DFT results

## KLi2P (Pmmn)
derived from G0W0 with the Wannier-Mott model (from r2SCAN) results
calculated absolute difference between the optical band gap and 3.1 eV: 1.00 eV

## CsCaAs (P4/nmm)
derived from G0W0 with the Bethe-Salpeter equation (from r2SCAN) results
calculated absolute difference between the optical band gap and 3.1 eV: 0.88 eV

## indium(I) chloride (Cmcm)
derived from G0W0 with the Wannier-Mott model (from r2SCAN) results
calculated absolute difference between the optical band gap and 3.1 eV: 1.04 eV

## CaTi<sub>2</sub>N<sub>2</sub>Cl<sub>4</sub> (C2/m)
derived from G0W0 with the Bethe-Salpeter equation (from r2SCAN) results
calculated absolute difference between the optical band gap and 3.1 eV: 0.39 eV

## Li2SrH4 (Cmmm)
derived from G0W0 with the Bethe-Salpeter equation (from r2SCAN) results
calculated absolute difference between the optical band gap and 3.1 eV: 0.44 eV

## SrBePH (P4/nmm)
derived from G0W0 with the Bethe-Salpeter equation (from r2SCAN) results
calculated absolute difference between the optical band gap and 3.1 eV: 1.01 eV

## indium(I) bromide (Cmcm)
derived from G0W0 with the Wannier-Mott model (from r2SCAN) results
calculated absolute difference between the optical band gap and 3.1 eV: 1.31 eV

## MgTi<sub>2</sub>N<sub>2</sub>Cl<sub>4</sub> (C2/m)
derived from G0W0 with the Bethe-Salpeter equation (from r2SCAN) results
calculated absolute difference between the optical band gap and 3.1 eV: 0.25 eV